DFT results

| crystal | system | method | remark | E_f per adsorbate at 21.6 nm⁻² (average, referenced to F2(g)) [eV] |
|---|---|---|---|---|
| an adlayer of atomic F on Mo(111) | 1.2 nm² cell | r2SCAN+rVV10//rev-vdW-DF2 | the surface itself rearranges; at best metastable in rev-vdW-DF2; may be far too high, as forms that rebuild the surface were set aside | -3.61 |